Relaxed structures from a DFT study of an ordered monolayer of the alcohol C10H5F17O (R-OH → RO* + H*, R = 1H,1H,2H,2H-perfluorodecyl, H* on a surface anion) on bare wurtzite ZnO(10-10)

They can include metastable forms, forms that only their symmetry keeps from distorting, and reference structures, such as a clean host or a free molecule. Many lattices were held, and may come from another functional. Learned potentials proposed many of the starting structures, and made any amorphous part.

A slab (20 C, 34 F, 10 H, 42 O and 40 Zn atoms), relaxed in rev-vdW-DF2 with the first 40 atoms held:
146
Lattice="-12.9026 5.1962 0 -3.2257 -5.1962 0 0 0 42" pbc="T T F"
O -8.066 -3.225 1
O -4.84 -3.225 1
O -14.517 1.971 1
O -11.291 1.972 1
O -8.066 1.972 1
Zn -14.521 0.163 1.344
Zn -11.295 0.163 1.344
Zn -8.07 0.163 1.344
Zn -4.844 0.163 1.344
Zn -1.618 0.163 1.344
Zn -6.453 -2.618 1.815
Zn -3.227 -2.618 1.815
Zn -12.904 2.578 1.815
Zn -9.678 2.578 1.815
Zn -6.453 2.578 1.815
O -12.908 -0.656 1.964
O -9.682 -0.656 1.964
O -6.457 -0.656 1.964
O -3.231 -0.656 1.964
O -12.908 4.541 1.964
O -6.449 -3.256 3.765
O -3.223 -3.256 3.765
O -12.9 1.941 3.765
O -9.674 1.941 3.765
O -6.449 1.941 3.765
Zn -12.903 -0.017 3.878
Zn -9.678 -0.017 3.878
Zn -6.452 -0.017 3.878
Zn -3.227 -0.017 3.878
Zn -12.903 5.179 3.878
Zn -8.061 -2.64 4.675
Zn -4.836 -2.64 4.675
Zn -14.513 2.556 4.675
Zn -11.287 2.556 4.675
Zn -8.061 2.556 4.675
O -11.29 -0.666 4.758
O -8.065 -0.666 4.758
O -4.839 -0.666 4.758
O -1.613 -0.666 4.758
O -11.29 4.53 4.758
O -4.832 -3.245 6.602
O -14.518 1.938 6.588
O -11.312 1.937 6.591
O -8.048 1.943 6.59
O -4.831 1.933 6.582
Zn -11.279 -0.053 6.669
Zn -4.828 -0.051 6.663
Zn -14.51 -0.045 6.66
Zn -8.06 -0.045 6.665
Zn -1.607 -0.033 6.657
Zn -9.681 2.543 7.499
Zn -6.422 2.57 7.547
Zn -6.464 -2.651 7.56
Zn -3.21 -2.632 7.559
O -12.903 -0.668 7.619
O -6.441 -0.669 7.603
O -9.669 -0.645 7.63
O -3.213 -0.647 7.625
Zn -12.926 2.56 7.557
O -12.896 4.541 7.615
O -9.701 1.916 9.433
O -6.441 1.929 9.443
O -6.462 -3.244 9.487
O -3.222 -3.247 9.473
Zn -6.481 -0.056 9.515
Zn -12.84 -0.025 9.536
Zn -0.037 -0.046 9.53
O -12.922 1.955 9.482
Zn -9.641 -0.079 9.614
Zn -3.143 -0.038 9.554
Zn -4.844 -2.445 10.137
Zn -11.293 2.723 10.143
Zn -8.072 2.715 10.083
Zn -8.077 -2.559 10.46
Zn -1.619 -2.553 10.475
O -11.28 -0.651 10.481
O -8.03 -0.664 10.487
O -1.586 -0.659 10.503
O -14.494 -0.614 10.46
O -4.81 -0.586 10.46
H -14.461 0.403 11.502
H -4.82 0.452 11.528
H -3.776 -4.084 12.02
H -6.921 0.582 12.142
O -14.585 1.306 12.054
O -4.974 1.353 12.06
H -10.06 -1.963 12.477
F -9.067 2.007 12.539
C -2.938 -4.054 12.743
C -6.208 1.136 12.782
F -5.273 -2.212 13.054
H -15.834 0.165 13.246
H -2.805 -1.962 13.319
C -6.825 2.454 13.262
H -5.976 0.506 13.651
C -8.262 2.184 13.67
C -3.122 -2.927 13.753
F -12.108 -0.727 13.81
F -11.23 3.251 13.894
C -4.59 -2.8 14.112
H -9.496 -2.333 14.121
F -5.174 -4.036 14.314
F -8.34 1.007 14.382
C -8.922 3.305 14.524
H -2.52 -3.107 14.657
F -7.108 -1.504 14.781
C -10.408 3.04 14.972
F -4.349 -0.696 15.176
C -4.846 -1.957 15.395
F -10.549 1.746 15.374
F -13.1 4.477 15.471
F -11.378 -1.734 15.65
F -13.836 0.064 15.814
C -6.337 -1.84 15.859
C -10.882 3.962 16.151
F -6.749 -3.057 16.319
F -4.131 -2.531 16.414
F -6.455 0.473 16.413
F -12.795 2.544 16.513
C -12.418 3.855 16.48
F -8.929 -1.096 16.699
C -6.576 -0.761 16.982
F -2.145 -0.184 17.074
F -10.177 3.64 17.272
C -7.984 -0.912 17.671
F -5.62 -0.884 17.948
F -15.573 0.593 17.87
F -8.328 1.46 17.863
C -12.821 4.506 17.852
F -10.75 0.545 17.997
C -1.459 -0.672 18.145
F -1.862 -1.955 18.376
F -7.938 -2.022 18.463
C -8.444 0.294 18.559
F -12.229 3.804 18.861
C -9.94 0.183 19.034
F -4.916 -3.69 19.134
F -10.236 -1.1 19.391
C -1.878 0.192 19.381
F -3.192 -0.018 19.62
F -7.625 0.352 19.653
F -9.837 2.36 20.045
C -10.29 1.102 20.251
F -11.634 1.139 20.393
F -1.174 -0.155 20.481
F -9.749 0.62 21.389

A slab (10 C, 17 F, 5 H, 25 O and 24 Zn atoms), relaxed in rev-vdW-DF2 with the first 24 atoms held:
81
Lattice="-6.4513 5.1962 0 -3.2257 -5.1962 0 0 0 42" pbc="T T F"
O -4.84 -3.225 1
O -8.066 1.972 1
O -4.84 1.972 1
Zn -8.07 0.163 1.344
Zn -4.844 0.163 1.344
Zn -1.618 0.163 1.344
Zn -3.227 -2.618 1.815
Zn -6.453 2.578 1.815
Zn -3.227 2.578 1.815
O -6.457 -0.655 1.964
O -3.231 -0.655 1.964
O -6.457 4.541 1.964
O -3.223 -3.256 3.765
O -6.449 1.941 3.765
O -3.223 1.941 3.765
Zn -6.452 -0.017 3.878
Zn -3.227 -0.017 3.878
Zn -6.452 5.179 3.878
Zn -4.836 -2.64 4.675
Zn -8.061 2.556 4.675
Zn -4.836 2.556 4.675
O -8.065 -0.666 4.758
O -4.839 -0.666 4.758
O -1.613 -0.666 4.758
O -4.842 -3.228 6.642
Zn -1.629 -0.015 6.649
O -8.083 1.939 6.572
O -4.814 1.904 6.557
Zn -4.848 -0.081 6.675
Zn -8.039 -0.042 6.659
Zn -6.435 2.564 7.47
Zn -3.195 -2.649 7.589
O -6.456 -0.7 7.616
Zn -3.276 2.525 7.61
O -6.463 4.558 7.583
O -3.211 -0.66 7.651
O -6.41 1.899 9.274
Zn -3.318 -0.028 9.544
Zn -6.341 5.1 9.478
O -3.173 -3.28 9.555
Zn -6.46 -0.064 9.564
O -3.32 1.936 9.57
Zn -4.867 -2.529 10.136
O -1.61 -0.715 10.423
Zn -7.933 2.381 10.446
O -4.845 -0.694 10.484
O -8.053 -0.646 10.491
Zn -5.023 2.631 10.539
H -1.534 -0.477 11.371
O -6.588 2.284 11.886
H -5.333 -0.084 12.356
F -3.644 1.798 12.616
H -7.625 0.765 12.86
C -6.757 1.429 13.017
C -5.569 0.497 13.268
F -3.105 -0.856 13.537
F -1.091 0.717 13.481
C -4.309 1.196 13.706
H -6.949 2.045 13.914
H -5.849 -0.218 14.062
C -3.269 0.236 14.357
C -1.843 0.842 14.629
F -4.555 2.208 14.605
F -5.172 -3.03 14.924
F -8.607 -0.312 14.9
F -3.798 -0.201 15.543
F -2.594 -3.437 15.577
F -1.242 -1.22 15.664
C -1.087 0.128 15.804
C -9.23 0.437 15.856
F -6.534 1.094 16.447
F -6.637 -1.122 16.606
F -1.654 0.528 16.98
C -8.571 0.123 17.246
C -7.007 0.05 17.195
F -5.817 4.119 17.695
F -8.93 1.101 18.129
F -4.991 -0.164 18.426
C -6.302 0.123 18.589
F -6.408 1.357 19.124
F -6.844 -0.778 19.44

A slab (10 C, 17 F, 5 H, 25 O and 24 Zn atoms), relaxed in rev-vdW-DF2 with the first 24 atoms held:
81
Lattice="-6.4513 5.1962 0 -3.2257 -5.1962 0 0 0 42" pbc="T T F"
O -4.84 -3.225 1
O -8.066 1.972 1
O -4.84 1.972 1
Zn -8.07 0.163 1.344
Zn -4.844 0.163 1.344
Zn -1.618 0.163 1.344
Zn -3.227 -2.618 1.815
Zn -6.453 2.578 1.815
Zn -3.227 2.578 1.815
O -6.457 -0.655 1.964
O -3.231 -0.655 1.964
O -6.457 4.541 1.964
O -3.223 -3.256 3.765
O -6.449 1.941 3.765
O -3.223 1.941 3.765
Zn -6.452 -0.017 3.878
Zn -3.227 -0.017 3.878
Zn -6.452 5.179 3.878
Zn -4.836 -2.64 4.675
Zn -8.061 2.556 4.675
Zn -4.836 2.556 4.675
O -8.065 -0.666 4.758
O -4.839 -0.666 4.758
O -1.613 -0.666 4.758
O -4.835 -3.257 6.587
O -8.079 1.931 6.588
O -4.827 1.938 6.59
Zn -8.059 -0.056 6.668
Zn -4.84 -0.05 6.675
Zn -1.622 -0.043 6.659
Zn -3.238 -2.63 7.55
Zn -6.456 2.534 7.513
Zn -3.208 2.565 7.549
O -6.453 -0.651 7.638
O -3.218 -0.653 7.629
O -6.461 4.52 7.606
O -3.229 1.909 9.446
O -3.223 -3.237 9.465
O -6.465 1.923 9.453
Zn -6.433 5.176 9.501
Zn -6.433 -0.07 9.62
Zn -3.264 -0.072 9.579
Zn -4.835 2.711 10.124
Zn -1.61 -2.46 10.165
Zn -4.881 -2.565 10.404
O -4.835 -0.678 10.488
O -8.092 -0.645 10.462
O -1.587 -0.603 10.511
H -1.502 0.46 11.622
O -4.784 -3.786 12.05
H -8.889 0.129 12.198
H -3.228 -2.517 12.569
F -7.196 1.933 12.59
C -3.718 -3.431 12.957
C -9.133 0.65 13.146
F -6.685 -0.806 13.384
F -4.647 0.766 13.364
C -7.845 1.26 13.643
H -4.174 -3.161 13.918
H -9.485 -0.104 13.868
C -6.818 0.253 14.233
C -5.385 0.854 14.508
F -8.087 2.215 14.608
F -2.448 -0.254 14.748
F -5.497 2.172 14.852
F -7.347 -0.21 15.413
F -4.757 -1.229 15.482
F -2.925 1.781 15.497
C -4.622 0.118 15.662
C -3.093 0.449 15.729
F -3.633 -4.104 16.321
F -6.94 4.075 16.473
F -5.191 0.47 16.853
C -0.871 0.042 17.067
C -2.436 0.1 17.114
F -2.899 -1.116 17.529
F -2.806 1.049 18.022
F -8.533 -0.16 18.3
C -0.168 0.118 18.462
F -3.509 -3.845 18.997
F -0.707 -0.787 19.311

A slab (10 C, 17 F, 5 H, 25 O and 24 Zn atoms), relaxed in rev-vdW-DF2 with the first 24 atoms held:
81
Lattice="9.677 0 0 0 5.1962 0 0 0 42" pbc="T T F"
O 1.611 1.972 1
O 4.837 1.972 1
O 8.062 1.972 1
Zn 1.607 0.163 1.344
Zn 4.833 0.163 1.344
Zn 8.059 0.163 1.344
Zn 3.224 2.578 1.815
Zn 6.45 2.578 1.815
Zn 9.676 2.578 1.815
O 3.22 4.541 1.964
O 6.446 4.541 1.964
O 9.671 4.541 1.964
O 0.003 1.941 3.765
O 3.228 1.941 3.765
O 6.454 1.941 3.765
Zn -0.001 5.179 3.878
Zn 3.225 5.179 3.878
Zn 6.45 5.179 3.878
Zn 1.616 2.556 4.675
Zn 4.841 2.556 4.675
Zn 8.067 2.556 4.675
O 1.612 4.53 4.758
O 4.838 4.53 4.758
O 8.064 4.53 4.758
O 1.624 1.94 6.58
O 4.828 1.936 6.597
O 8.073 1.937 6.591
Zn 1.627 5.156 6.648
Zn 4.847 5.142 6.674
Zn 8.05 5.145 6.667
Zn 0.022 2.554 7.541
Zn 6.452 2.551 7.529
Zn 3.212 2.551 7.565
O 0.014 4.538 7.591
O 3.219 4.537 7.633
O 6.451 4.532 7.643
O 0.046 1.947 9.437
O 3.209 1.935 9.476
O 6.455 1.911 9.453
Zn 3.284 5.15 9.54
Zn 9.645 5.168 9.476
Zn 6.458 5.127 9.632
Zn 4.845 2.698 10.176
Zn 8.088 2.68 10.16
O 8.109 4.535 10.447
O 1.609 4.498 10.485
O 4.831 4.539 10.493
Zn 1.647 2.503 10.564
H 1.529 5.106 11.314
O 1.4 1.337 12.071
H 8.802 0.075 12.309
F 7.08 1.852 12.432
H 9.503 2.658 12.488
C 0.361 1.784 12.928
C 8.996 0.681 13.214
F 6.243 4.639 13.328
C 7.682 1.316 13.592
F 4.88 1.966 13.948
H 0.783 2.146 13.883
H 9.335 0.014 14.018
F 3.615 4.857 14.123
C 6.638 0.366 14.253
F 7.865 2.384 14.445
C 5.38 1.077 14.859
C 4.214 0.1 15.265
F 7.272 4.918 15.284
F 2.619 1.844 15.55
F 1.437 4.388 15.499
F 4.74 4.229 15.938
F 5.791 1.759 15.967
C 3.133 0.753 16.198
F 0.055 1.241 16.341
C 1.943 5.01 16.608
C 0.755 0.57 17.302
F 9.024 3.82 17.266
F 3.732 1.157 17.354
F 2.42 4.063 17.465
C 9.423 4.839 18.059
F 1.234 1.47 18.207
F 8.342 0.375 18.408
F 0.305 4.334 19.179
